{"formula": "W", "sg": "No. 229", "case": "ordered alloy with Cu substituting for 1 of 16 W atoms, neutral W₁₅Cu supercell, space group Pm-3m, uniaxial tension along [100], transverse stresses relaxed", "xc": "r²SCAN", "ΔV/V0 at 1% tensile strain [%]": 0.4, "ΔV/V0 at 2.5% tensile strain [%]": 1.0, "ΔV/V0 at 5% tensile strain [%]": 2.0, "ΔV/V0 at 7.5% tensile strain [%]": 2.9, "ΔV/V0 at 10% tensile strain [%]": 3.5, "ΔV/V0 at 12.5% tensile strain [%]": 3.8}
{"formula": "BAs", "sg": "F-43m", "case": "under a constant hydrostatic tension of 2 GPa, in tension along [100], other stresses relaxed, stress and strain counted from the hydrostatic state", "xc": "r²SCAN", "ΔV/V0 at 15% tensile strain [%]": 12.2, "ΔV/V0 at 17.5% tensile strain [%]": 14.8, "ΔV/V0 at 20% tensile strain [%]": 17.5, "ΔV/V0 at 22.5% tensile strain [%]": 20.5, "ΔV/V0 at 25% tensile strain [%]": 23.4, "ΔV/V0 at 27.5% tensile strain [%]": 26.2}
{"formula": "PtAl₂", "sg": "No. 225", "case": "fluorite structure, [100] tension at a constant hydrostatic pressure of 4 GPa, other stress components relaxed, stress and strain relative to the hydrostatic state", "xc": "r²SCAN", "remark": "past the first instability in r2SCAN", "ΔV/V0 at 40% tensile strain [%]": 10.0, "ΔV/V0 at 42.5% tensile strain [%]": 11.1, "ΔV/V0 at 45% tensile strain [%]": 12.2, "ΔV/V0 at 47.5% tensile strain [%]": 13.2, "ΔV/V0 at 50% tensile strain [%]": 14.3, "ΔV/V0 at 52.5% tensile strain [%]": 15.5}
{"formula": "CoFe", "sg": "No. 221", "case": "under (112)[1̄1̄1] shear, all other stress components relaxed", "xc": "GGA-PBEsol", "volume strain εV under 19.2% applied shear strain [%]": -0.1, "volume strain εV under 21% applied shear strain [%]": -0.2}
{"formula": "P", "sg": "No. 64", "case": "A17 type, a < c < b, [010] tensile loading with all other stress components relaxed", "xc": "r2SCAN+rVV10", "ΔV/V0 at 1% tensile strain [%]": 1.1, "ΔV/V0 at 2.5% tensile strain [%]": 2.6, "ΔV/V0 at 5% tensile strain [%]": 5.3}
{"formula": "SiC", "sg": "F-43m", "case": "in compression along [111], other stresses relaxed", "xc": "r²SCAN", "(V − V0)/V0 at 0.8% strain in compression [%]": -0.7, "(V − V0)/V0 at 2% strain in compression [%]": -1.6, "(V − V0)/V0 at 4% strain in compression [%]": -3.2, "(V − V0)/V0 at 6% strain in compression [%]": -4.8, "(V − V0)/V0 at 8% strain in compression [%]": -6.2, "(V − V0)/V0 at 10% strain in compression [%]": -7.6}
{"formula": "ZnO", "sg": "No. 186", "case": "wurtzite phase, under uniaxial tensile stress in the [21̄1̄3] direction", "xc": "r²SCAN", "ΔV/V0 at 15% tensile strain [%]": 2.0, "ΔV/V0 at 17.5% tensile strain [%]": 1.9, "ΔV/V0 at 19% tensile strain [%]": 1.1, "ΔV/V0 at 19.6% tensile strain [%]": 0.8, "ΔV/V0 at 20% tensile strain [%]": 0.5, "ΔV/V0 at 20.3% tensile strain [%]": 0.3}
{"formula": "TaC", "sg": "No. 225", "case": "under (111)[112̄] shear, all other stress components relaxed", "xc": "r²SCAN", "remark": "past the first instability in r2SCAN", "volume strain εV under 35% applied shear strain [%]": 8.1, "volume strain εV under 38.5% applied shear strain [%]": 9.7, "volume strain εV under 42% applied shear strain [%]": 11.5, "volume strain εV under 45.5% applied shear strain [%]": 13.4, "volume strain εV under 49% applied shear strain [%]": 15.6, "volume strain εV under 52.5% applied shear strain [%]": 17.9}
{"formula": "SrF₂", "sg": "No. 225", "case": "C1 (fluorite) structure, fully relaxed tensile deformation in the [100] direction", "xc": "r²SCAN", "remark": "past the first instability in r2SCAN", "ΔV/V0 at 17.5% tensile strain [%]": 9.3, "ΔV/V0 at 20% tensile strain [%]": 11.1, "ΔV/V0 at 22.5% tensile strain [%]": 13.0, "ΔV/V0 at 25% tensile strain [%]": 15.1, "ΔV/V0 at 27.5% tensile strain [%]": 17.1, "ΔV/V0 at 30% tensile strain [%]": 19.5}
{"formula": "Cu", "sg": "Fm-3m", "case": "ordered alloy with Mo on 1 of 16 Cu sites, neutral Cu15Mo cell of symmetry Im-3m, in tension along [110], other stresses relaxed", "xc": "r²SCAN", "remark": "run without spin, though a magnetic state lies lower at the highest stress", "ΔV/V0 at 8.1% tensile strain [%]": 1.3, "ΔV/V0 at 8.8% tensile strain [%]": 1.2, "ΔV/V0 at 10% tensile strain [%]": 1.0}
{"formula": "Si3N4", "sg": "P31c", "case": "α-Si3N4-type structure, in tension along [10-10], other stresses relaxed", "xc": "r²SCAN", "ΔV/V0 at 1% tensile strain [%]": 0.5, "ΔV/V0 at 2.5% tensile strain [%]": 1.3, "ΔV/V0 at 5% tensile strain [%]": 2.7, "ΔV/V0 at 7.5% tensile strain [%]": 4.2, "ΔV/V0 at 10% tensile strain [%]": 5.7, "ΔV/V0 at 12.5% tensile strain [%]": 7.3}
{"formula": "Ni3Sn4", "sg": "C2/m", "case": "Ni3Sn4-type structure, axes b < c < a, β = 105°, in tension along [100], other stresses relaxed", "xc": "r²SCAN", "ΔV/V0 at 1% tensile strain [%]": 0.5, "ΔV/V0 at 2.5% tensile strain [%]": 1.2, "ΔV/V0 at 5% tensile strain [%]": 2.5, "ΔV/V0 at 7.5% tensile strain [%]": 3.9, "ΔV/V0 at 10% tensile strain [%]": 5.3, "ΔV/V0 at 12.5% tensile strain [%]": 6.5}
{"formula": "CaO", "sg": "No. 225", "case": "[110] tensile deformation with full transverse and shear relaxation", "xc": "r²SCAN", "ΔV/V0 at 1% tensile strain [%]": 0.6, "ΔV/V0 at 2.5% tensile strain [%]": 1.4, "ΔV/V0 at 5% tensile strain [%]": 2.8, "ΔV/V0 at 7.5% tensile strain [%]": 4.3, "ΔV/V0 at 10% tensile strain [%]": 5.9, "ΔV/V0 at 12.5% tensile strain [%]": 7.5}
{"formula": "Ge", "sg": "No. 227", "case": "ordered alloy with P substituting for 1 of 16 Ge atoms, F4̄3m Ge₁₅P cell, zero net charge, (111)[112̄] shear deformation with all other strains free to relax", "xc": "r²SCAN", "volume strain εV under 42% applied shear strain [%]": -5.8, "volume strain εV under 45.5% applied shear strain [%]": -6.8}
{"formula": "TiN", "sg": "No. 225", "case": "ordered alloy with B substituting for 1 of 8 N atoms, neutral Ti8N7B cell of symmetry Fm-3m, in tension along [100], other stresses relaxed", "xc": "r²SCAN", "ΔV/V0 at 1% tensile strain [%]": 0.6, "ΔV/V0 at 2.5% tensile strain [%]": 1.6, "ΔV/V0 at 5% tensile strain [%]": 3.3, "ΔV/V0 at 7.5% tensile strain [%]": 5.0, "ΔV/V0 at 10% tensile strain [%]": 6.7, "ΔV/V0 at 12.5% tensile strain [%]": 8.4}
{"formula": "Al₃Sc", "sg": "No. 221", "case": "L12, hydrostatic tensile loading", "xc": "r²SCAN", "remark": "past the first instability in r2SCAN", "volumetric strain at 12% mean normal strain [%]": 40.5, "volumetric strain at 14% mean normal strain [%]": 48.2, "volumetric strain at 16% mean normal strain [%]": 56.1, "volumetric strain at 18% mean normal strain [%]": 64.3, "volumetric strain at 20% mean normal strain [%]": 72.8}
{"formula": "BeTe", "sg": "No. 216", "case": "under (111)[1̄1̄2] shear, all other stress components relaxed", "xc": "r²SCAN", "volume strain εV under 1.4% applied shear strain [%]": 0.0, "volume strain εV under 3.5% applied shear strain [%]": 0.0, "volume strain εV under 7% applied shear strain [%]": 0.0, "volume strain εV under 10.5% applied shear strain [%]": 0.1, "volume strain εV under 14% applied shear strain [%]": 0.2, "volume strain εV under 17.5% applied shear strain [%]": 0.3}
{"formula": "CdS", "sg": "No. 186", "case": "wurtzite phase, under uniaxial tensile stress in the [0001] direction", "xc": "r²SCAN", "ΔV/V0 at 1% tensile strain [%]": 0.3, "ΔV/V0 at 2.5% tensile strain [%]": 0.9, "ΔV/V0 at 5% tensile strain [%]": 1.8, "ΔV/V0 at 7.5% tensile strain [%]": 2.7, "ΔV/V0 at 10% tensile strain [%]": 3.8, "ΔV/V0 at 12.5% tensile strain [%]": 5.1}
{"formula": "PtSi", "sg": "No. 62", "case": "MnP-type cell with c > a > b, [001] shear loading on (010), otherwise stress-free", "xc": "r²SCAN", "remark": "in r2SCAN the structure is unstable, or nearly so, even before it's strained", "volume strain εV under 1.4% applied shear strain [%]": 0.0, "volume strain εV under 3.5% applied shear strain [%]": 0.0, "volume strain εV under 7% applied shear strain [%]": 0.2, "volume strain εV under 10.5% applied shear strain [%]": 0.4, "volume strain εV under 14% applied shear strain [%]": 0.9, "volume strain εV under 17.5% applied shear strain [%]": 1.6}
{"formula": "InP", "sg": "No. 216", "case": "ordered alloy with Sb substituting for 1 of 8 P atoms, neutral In₈P₇Sb supercell, space group F4̄3m, uniaxial tension along [111], all other stress components relaxed", "xc": "r²SCAN", "ΔV/V0 at 15% tensile strain [%]": 10.4, "ΔV/V0 at 17.5% tensile strain [%]": 13.0, "ΔV/V0 at 20% tensile strain [%]": 16.5}
{"formula": "Ru", "sg": "No. 194", "case": "ordered alloy with Rh substituting for 1 of 16 Ru atoms, neutral Ru₁₅Rh supercell, space group P6̄m2, uniaxial tension along [0001], all other stress components relaxed", "xc": "r²SCAN", "ΔV/V0 at 1% tensile strain [%]": 0.5, "ΔV/V0 at 2.5% tensile strain [%]": 1.4, "ΔV/V0 at 5% tensile strain [%]": 3.0, "ΔV/V0 at 7.5% tensile strain [%]": 4.7, "ΔV/V0 at 8.8% tensile strain [%]": 5.5, "ΔV/V0 at 10% tensile strain [%]": 6.2}
{"formula": "Pd₂Al₃", "sg": "No. 164", "case": "D5₁₃ structure, uniaxial tension along [101̄0], all other stress components relaxed", "xc": "r²SCAN", "ΔV/V0 at 15% tensile strain [%]": 6.2, "ΔV/V0 at 17.5% tensile strain [%]": 7.0, "ΔV/V0 at 20% tensile strain [%]": 7.7, "ΔV/V0 at 22.5% tensile strain [%]": 8.3, "ΔV/V0 at 25% tensile strain [%]": 9.1}
{"formula": "Mo", "sg": "No. 229", "case": "ordered alloy with Ge substituting for 1 of 16 Mo atoms, neutral Mo₁₅Ge supercell, space group Pm-3m, uniaxial tension along [100], transverse stresses relaxed", "xc": "r²SCAN", "ΔV/V0 at 1% tensile strain [%]": 0.4, "ΔV/V0 at 2.5% tensile strain [%]": 1.1, "ΔV/V0 at 5% tensile strain [%]": 2.1, "ΔV/V0 at 7.5% tensile strain [%]": 3.1, "ΔV/V0 at 10% tensile strain [%]": 3.9, "ΔV/V0 at 12.5% tensile strain [%]": 4.4}